r²SCAN+rVV10 on rev-vdW-DF2 geometries gives an ordered monolayer of the thiol C18H38S (R-SH → RS* + ½ H2, R = octadecyl) on clean Cu(111) single-crystal surface (coverage 5.21 molecules nm⁻², 2 per surface cell) (remark: not checked against measurements) a work function of the uncoated surface of 4.95 eV. rev-vdW-DF2 predicts that cyclo[CH(SiCl2)CHCHCHCH] adsorbed on δ-phase Ni2Si(100) with Ni termination (axes b < a < c) has a net Bader charge on the adsorbate of -0.20 e, a work function change on adsorption (one adsorbate per 1.05 nm²) of -0.29 eV and a highest harmonic wavenumber of the adsorbate of 3119 cm-1. CCSD(T)//ωB97X-D3(BJ) gives the gas-phase dissociative electron attachment e⁻ + MoO2MeCl → Mo(O)MeCl + O⁻ (remark: not checked against measurements; some of this molecule's thresholds have a large triples correction) a thermochemical threshold energy at 0 K of 5.14 eV. HSE06 on r²SCAN geometries gives 4H-SiC (P63mc) doped with aluminum to 3.0×10²¹ cm⁻³ (6.25% of the carbon sites) (charge-neutral periodic doping, hexagonal site bonded to 4 silicon atoms, cell fixed to the undoped r2SCAN lattice, dopant site symmetry 3m, no spin-orbit interaction) (remark: not checked against measurements) a calculated band gap of the undoped host of 3.137 eV. LAK on r²SCAN geometries gives an O atom (bonded to 3 In at 2.04 to 2.07 Å) in amorphous indium gallium zinc oxide with an atomic ratio of In:Ga:Zn = 2:2:1 (quenched structure 6, no defects) (remark: such values missed their lab check; a learned potential made the glass) a quadrupole coupling C_Q of ¹⁷O of 3.93 MHz. harmonic transition-state theory on RPBE//rev-vdW-DF2 gives the surface reaction CH3NH(a) → CH3N(a) + H(a) on the N termination of ε-TaN(10-11) a log10 of the forward rate constant in s⁻¹ (200 °C) of 5.0, a log10 of the forward rate constant in s⁻¹ (300 °C) of 6.5, a log10 of the forward rate constant in s⁻¹ (400 °C) of 7.5 and a log10 of the backward rate constant in s⁻¹ (300 °C, per site at unit coverages) of -0.1. HSE06-D3(BJ)//r²SCAN+rVV10 with a ωB97M-V cluster correction predicts that the etch step (*N)2SiF2 + HF(g) → (*N)SiF3 + *NH (HF breaking the Si-N back bond; once the site has reacted with 1 HF) on NH2/NH-terminated a-Si3N4 (4.3 NH2 nm⁻², 4.3 NH nm⁻²) (Si center, neighbors before reaction F (1.59 Å), F (1.61 Å), N (1.73 Å) and N (1.75 Å), scission of the 1.73 Å bond, 1.16 nm² cell) (remark: not checked against measurements; one patch of a glass that a learned potential made; one site of one small amorphous model; the surface is metastable, as it has a lower form) has an adsorption energy before reaction (negative if bound) of -0.38 eV. transition-state theory on HSE06-D3(BJ)//r²SCAN+rVV10 predicts that the reaction O-H* + Ru(tmm)(CO)3 → O-Ru(CO)3(tmm·H)* (Ru(tmm)(CO)3 = tricarbonyl(trimethylenemethane)ruthenium) at a full inhibitor layer of acetylacetone (enol) (bound by Hacac + OH* → C5H7O2* + H2O; 3.6 per nm²), less one molecule per cell, on amorphous Al2O3 with 7.2 OH per nm² (1.11 nm² cell, gas at 10 Pa) (remark: not checked against measurements; an unconfirmed saddle; one patch of a glass that a learned potential made; the product can fall back, so it assumes a further step that takes 1 s; the slab has a lower form; with estimated vibrations) has a log10 of the net rate per site in s⁻¹, ignoring competing reactions (150 °C) of -21.4, a log10 of the net rate per site in s⁻¹, ignoring competing reactions (250 °C) of -20.0 and a log10 of the net rate per site in s⁻¹, ignoring competing reactions (350 °C) of -19.1. HISS gives N occupying the oxygen site in amorphous 1:1:2 In-Ga-Zn oxide (O site, pre-defect bonds 1.92/1.95 Å to Zn and 2.11 Å to In, E_F = E_C, vs. ½N2 and ½O2) (remark: a learned potential made the glass; not checked against measurements, and a related check on crystals missed; one site in one model) a formation energy (charge -1) of 3.79 eV. ωB97X-D3(BJ) gives gaseous Ni(MeCp)(OH)⁺ (doublet, cation of: hydroxo(methylcyclopentadienyl)nickel) a Hirshfeld charge on the Ni atom of 0.42 e, a Hirshfeld charge on the methylcyclopentadienyl ligand of 0.68 e, a Hirshfeld charge on the hydroxo ligand of -0.10 e, a Hirshfeld spin population on the Ni atom of 1.08, a Hirshfeld spin population on the methylcyclopentadienyl ligand of -0.34 and a Hirshfeld spin population on the hydroxo ligand of 0.26. ωB97M-V//ωB97X-D3(BJ) gives gaseous SeF4 (name: selenium tetrafluoride) a F 2p share of the orbital emptied by vertical ionization of 67 %, a Se 4s share of the orbital emptied by vertical ionization of 16 %, a Se 4p share of the orbital emptied by vertical ionization of 14 % and a root-mean-square radius of the orbital emptied by vertical ionization of 1.7 Å. r2SCAN meta-GGA predicts that the self-trapped-hole peroxide state (q = +2) in a-In-Ga-Zn-O with In:Ga:Zn = 10:1:1 (charge +2, as a peroxide ion, with O bonded to In at 2.17 Å, In at 2.25 Å, and O bonded to In at 2.27 Å, In at 2.36 Å, In at 2.38 Å) (remark: a learned potential made the glass) has a O-O bond length of 1.478 Å, a highest harmonic wavenumber of the defect's atoms, with the host held of 878 cm-1 and a mean Bader charge of that O of -0.71 e. optB88-vdW//rev-vdW-DF2 gives the MoF6* + H* -> MoF5* + HF* step on the Si-terminated tetragonal MoSi2(112) slab (remark: this method puts whole depositions too far uphill) a reaction energy (each species adsorbed separately) of 0.91 eV. r2SCAN meta-GGA predicts that a Zn atom (neighbours O at 1.90, 1.97 and 2.03 Å; H at 1.78 Å; nearest metal Zn at 3.01 Å; 1.78 Å from the defect) at an O vacancy holding two H (charge +2; as one H on metal and a hydroxyl; the missing O was bonded to 3 In and 1 Zn; nearest metals In at 1.8 Å, Zn at 2.0 Å, In at 2.4 Å, In at 2.6 Å and Ga at 3.5 Å) in a-InGaZnO4 (remark: such values missed their lab check; a learned potential made the glass; includes a lasting rearrangement of the glass) has a quadrupole coupling C_Q of ⁶⁷Zn of -26.0 MHz and a field-gradient asymmetry η of 0.64. r2SCAN meta-GGA predicts that a Ga atom (bonded to 5 O at 1.87 to 2.12 Å) in amorphous InGaO_x (In/Ga = 3/1) (quenched structure 1, no defects) (remark: such values missed their lab check; a learned potential made the glass) has a quadrupole coupling C_Q of ⁷¹Ga of -14.2 MHz and a field-gradient asymmetry η of 0.58. r²SCAN + T-matrix and Boltzmann transport predicts that the Fe interstitial in cubic diamond (carbon) (RTA at 300 K, 1×10^20 uncharged defects per cm³, each with 2 unpaired electrons) (remark: this method missed its lab check; leaves out scattering by the defect's spin or reorientation) has a phonon frequency (below which 50% of the heat is carried) of 3.8 THz and a phonon mean free path (below which 50% of the heat is carried) of 1800 nm. r²SCAN+rVV10 predicts that a surface Ti atom (bonded to 5 N, and to O of the adsorbate; 0.1 Å below the adsorbate-free surface's top heavy atom) beside intact adsorbed EtOH on bare TiN(100) (coverage 0.86 per nm²) has a shortest bond length Ti-N of 2.06 Å, a longest bond length Ti-N of 2.15 Å and a bond length Ti-O (to the adsorbate) of 2.29 Å. rev-vdW-DF2 gives a coherently strained Rh film on bare TiC(100) (remark: the same calculation in r2SCAN+rVV10 missed its lab check on wetting) an energy per atom to add monolayer 1 from the unstrained bulk metal (negative if it wets) of 0.43 eV, an energy per atom to add monolayer 2 from the unstrained bulk metal of 0.39 eV, an energy per atom to add monolayer 3 from the unstrained bulk metal of 0.11 eV, a change in surface energy from the first monolayer, against the bulk metal of 0.73 J/m² and a binding energy per atom of the first monolayer against free atoms (positive if bound) of 5.68 eV. HSE06 on r²SCAN geometries predicts that a Ga atom (neighbours O at 1.82, 1.85 and 1.92 Å; H at 1.61 Å; nearest metal Zn at 2.79 Å; 1.61 Å from the defect) at an O vacancy holding one H (charge +1; as H on metal; the missing O was bonded to 1 Ga and 2 Zn; nearest metals Ga at 1.9 Å, Zn at 2.0 Å, Zn at 2.8 Å, Zn at 3.0 Å and Zn at 3.3 Å) in amorphous indium gallium zinc oxide with an atomic ratio of In:Ga:Zn = 2:1:1 (remark: such values missed their lab check; a learned potential made the glass) has a quadrupole coupling C_Q of ⁷¹Ga of 19.4 MHz and a field-gradient asymmetry η of 0.19. harmonic transition-state theory on RPBE//rev-vdW-DF2 gives CH3CH(CH2)OH(ads) → CH3CH(CH)OH(ads) + H(ads) on the Rh(111) surface a log10 of the forward rate constant in s⁻¹ (200 °C) of 8.0, a log10 of the forward rate constant in s⁻¹ (300 °C) of 8.8, a log10 of the forward rate constant in s⁻¹ (400 °C) of 9.4 and a log10 of the backward rate constant in s⁻¹ (300 °C, per site at unit coverages) of 7.9. HSE06 (relaxed in HSE06) gives F on O's site in amorphous Ga-Zn oxide (Ga:Zn = 1:5) (at an O site originally bonded to Zn at 1.82 Å, Zn at 2.05 Å, Zn at 2.12 Å, Zn at 2.18 Å, Fermi level at the conduction band minimum, against ½F2 and ½O2) (remark: a learned potential made the glass; not checked against measurements; one site in one model) a formation energy (charge +1) of -0.64 eV and a formation energy (charge -1) of -0.34 eV. transition-state theory on rev-vdW-DF2//r²SCAN+rVV10 gives the reaction O-H* + HfCp(NMe2)3 → O-Hf(C5H5)(NMe2)2* + HNMe2 (HfCp(NMe2)3 = (cyclopentadienyl)tris(dimethylamido)hafnium) at a full inhibitor layer of butanethiol (bound by BuSH + OH* → C4H9S* + H2O; 3.3 per nm²) on amorphous HfO2 with 6.7 OH per nm² (1.19 nm² cell, gas at 10 Pa) (remark: not checked against measurements; one patch of a glass that a learned potential made; with estimated vibrations) a log10 of the net rate per site in s⁻¹, ignoring competing reactions (150 °C) of -13.5, a log10 of the net rate per site in s⁻¹, ignoring competing reactions (250 °C) of -12.4 and a log10 of the net rate per site in s⁻¹, ignoring competing reactions (350 °C) of -11.5. PBEsol on HSE06 geometries gives a Si dangling bond (backed by three Si, a centre of the Pb family) (charge 0; spin moment 1 μB; 0.9 Å into the Si from the interface; nearest its centre are Si at 0.0 Å, Si at 2.3 Å and Si at 2.3 Å) in a stack of SiO2 on Si(001) under 1.5% biaxial compression (remark: atoms' shifts narrowly missed their lab check; one small model of the interface) an initial-state Si 2p binding-energy shift caused by the defect (one atom 0.0 Å from the defect's centre) of 0.09 eV, an initial-state Si 2p binding-energy shift caused by the defect (mean over 2 atoms 2.3 Å from the defect's centre, the lower in value of 2 sorts there) of -0.01 eV, an initial-state Si 2p binding-energy shift caused by the defect (one atom 2.3 Å from the defect's centre, the higher in value of 2 sorts there) of 0.05 eV, an initial-state O 1s binding-energy shift caused by the defect (one atom 3.1 Å from the defect's centre) of -0.01 eV, an initial-state O 1s binding-energy shift caused by the defect (one atom 3.5 Å from the defect's centre) of 0.01 eV and an initial-state O 1s binding-energy shift caused by the defect (one atom 3.6 Å from the defect's centre) of 0.02 eV. DFT (PBEsol) predicts that a (111)-stacked superlattice of perovskite-structured SrTiO3 and BaZrO3 (3/1 cation-layer period, stress-free, P1 symmetry) (remark: not checked against measurements; its symmetry isn't settled) has a lowest zone-center optical phonon (40-atom cell, no LO-TO splitting) of 28 cm-1 and a highest zone-center optical phonon (40-atom cell, no LO-TO splitting) of 818 cm-1.